With PBE+D3(BJ), we obtain for hexagonal MoS₄Zr (space group P-6m2) (ε_[0001] = -1.6%, uniaxial) an average strain perpendicular to the loading direction of 0.079 %.
Calculations on hexagonal AlCNbTi (space group P-6m2) (ε_[0001] = +2%, uniaxial) with PBEsol yield an average strain perpendicular to the loading direction of -0.412 %.